Formula	Case	Functional	Remark	Result
an O vacancy with added N near the interface of amorphous HfO2 on amorphous SiO2 (model 2)	0.3 Å into the amorphous HfO2 from interface 1	TASK	one site in one model; a metastable level in HSE06; the glass itself may hold the carrier; the same calculation in HSE06 missed its lab check	thermodynamic charge-state transition energy (+2/+1) measured from the valence band top of amorphous HfO2 0.55 eV
extra H atom at an interstitial site near the amorphous HfO2/amorphous Al2O3 interface	1.1 Å from interface 1 in a-Al2O3, bonded to 1 O for q = +1 and to 1 Al + 1 Hf for q = -1	HSE	one site in one model; its depth differs with its charge; this method missed its lab check	thermodynamic charge-state transition energy (+1/-1) measured from the valence band top of amorphous HfO2 3.78 eV; (+1/-1) charge transition level below the CBM of amorphous HfO2 1.77 eV; thermodynamic charge-state transition energy (+1/-1) measured from the valence band top of amorphous Al2O3 3.89 eV; (+1/-1) charge transition level below the CBM of amorphous Al2O3 1.55 eV